{"formula": "β-germanium disulfide", "sg": "P2₁/c", "case": "wavelength: 355, thickness: 2000, diameter: 50, bias: 3, gap: HSE06, bands: semilocal, hole mobility: 10.5", "xc": "a photodiode's simulation (drift-diffusion from r2SCAN+rVV10 and HSE06, with an input set by hand)", "remark": "with an input set by hand", "bandwidth (BW) as a photodiode [GHz]": 1.01, "quantum efficiency η at λ = 355 nm [%]": 15, "bandwidth-efficiency product [GHz]": 0.15, "saturation current density J_sat [A/cm²]": 141.4}